DFT results

Q: What does rev-vdW-DF2 give for the reaction Ti(Cp)* + H* → Ti* + CpH* on Al-terminated Al3Ti(110) (remark: the saddle is only one stage's, and another may be higher; DFT didn't follow the whole path)?
A: The Ti-C separation at the saddle point for the dissociating bond is 3.92 Å, the TS C···H distance (bond formation) is 1.11 Å, the magnitude of the imaginary vibrational wavenumber at the saddle point, slab kept rigid is 10 cm^-1, the net atomic Bader charges summed over the adsorbate in the transition state is -0.81 e and the zero-point energy correction to the forward activation energy is 0.05 eV.

Task: estimate the rev-vdW-DF2 result for the reaction Ti(cyclo[CCHCHCHCH])Cl3* → TiCl3* + cyclo[CCHCHCHCH]* on Si-terminated C54-TiSi2(111).
Answer: Ti-C separation at the saddle point for the dissociating bond 3.08 Å, magnitude of the imaginary vibrational wavenumber at the saddle point, slab kept rigid 25 cm^-1, net atomic Bader charges summed over the adsorbate in the transition state -1.12 e and zero-point energy correction to the forward activation energy -0.07 eV

Task: estimate the rev-vdW-DF2 result for the reaction Ti(N(CH3)2)(Cp)* → Ti(N(CH3)2)* + (Cp)* on N/Ti-terminated TiN(100).
Answer: Ti-C separation at the saddle point for the dissociating bond 4.17 Å, magnitude of the imaginary vibrational wavenumber at the saddle point, slab kept rigid 57 cm^-1, net atomic Bader charges summed over the adsorbate in the transition state -0.09 e and zero-point energy correction to the forward activation energy -0.07 eV

Task: estimate the rev-vdW-DF2 result for the reaction Ti(C2H4)Br3* → TiBr3* + C2H4* on Al-terminated γ-TiAl(110).
Answer: Ti-C separation at the saddle point for the dissociating bond 3.83 Å, magnitude of the imaginary vibrational wavenumber at the saddle point, slab kept rigid 53 cm^-1, net atomic Bader charges summed over the adsorbate in the transition state -2.22 e and zero-point energy correction to the forward activation energy -0.02 eV

Task: estimate the rev-vdW-DF2 result for the reaction Ti(CH3)(Cp)* → Ti(Cp)* + CH3* on Si-terminated TiSi(210) (axes b < c < a).
Answer: Ti-C separation at the saddle point for the dissociating bond 3.66 Å, magnitude of the imaginary vibrational wavenumber at the saddle point, slab kept rigid 84 cm^-1, net atomic Bader charges summed over the adsorbate in the transition state 0.08 e and zero-point energy correction to the forward activation energy -0.05 eV